{"formula": "InGaZnO4 in the amorphous state", "case": "O atom (bonded to 3 In and 1 Zn; 3.18 Å from the defect) at an O vacancy holding two H (charge 0; as two H on metals; the missing O was bonded to 1 Ga and 3 Zn; nearest metals Zn at 1.7 Å, Zn at 1.9 Å, Zn at 2.5 Å, Ga at 3.1 Å and In at 3.4 Å)", "xc": "DFT-r2SCAN", "remark": "such values missed their lab check; a learned potential made the glass", "oxygen-17 quadrupolar coupling C_Q [MHz]": -3.19, "quadrupole asymmetry parameter η": 0.29}